Calculated properties

[DFT (r2SCAN)] Ta2AlC (space group P63/mmc), vacancy-mediated migration of Re, substitutional on the Al site, paired with V_Al: local magnetic moment on Re in the transition state = 0 μ_B, relaxation volume at the saddle point = 0.2 Å³, minimum Re-Al distance at the transition state = 2.55 Å, minimum Re-Ta distance at the transition state = 2.59 Å